Simulation summary

According to LAK on r2SCAN geometries, an O atom (bonded to 5 Zn; to 4 Zn without the defect; 3.82 Å from the defect) at an O vacancy (charge +2; the missing O was bonded to 4 Zn; nearest metals Zn at 2.4 Å, Zn at 2.5 Å, Zn at 2.5 Å, Zn at 2.6 Å and Zn at 2.8 Å) in amorphous In-Zn oxide (In:Zn = 1:3) (remark: such values missed their lab check; a learned potential made the glass) has a quadrupole coupling C_Q of ¹⁷O of 1.99 MHz.
According to LAK on r2SCAN geometries, a Zn atom (bonded to 4 O; 3.91 Å from the defect) at an O vacancy holding one H (charge -1; as H on metal; the missing O was bonded to 1 In, 1 Ga and 1 Zn; nearest metals Zn at 1.6 Å, Ga at 2.0 Å, In at 2.5 Å, Ga at 3.2 Å and Zn at 3.7 Å) in reduced-density amorphous InGaZnO4 (ρ = 4.75 g cm⁻³) (remark: such values missed their lab check; a learned potential made the glass; metals trap two of the electrons, and in HSE06 such forms are almost never as stable as charge +1) has a quadrupole coupling C_Q of ⁶⁷Zn of 21.4 MHz.